amorphous TiO2 with 4.1 OH/nm², full inhibitor layer of acetylacetone (enol) (bound by Hacac + OH* → C5H7O2* + H2O), 1.46 nm² cell, 2.0 molecules per nm² | HSE06-D3(BJ)//r2SCAN+rVV10 (remark: r2SCAN+rVV10 missed its lab check on layers' densities and losses; one patch of a glass that a learned potential made; sensitive to the site) | average reaction energy per molecule -0.62 eV | reaction energy for re-adsorption of the most weakly bound molecule -0.16 eV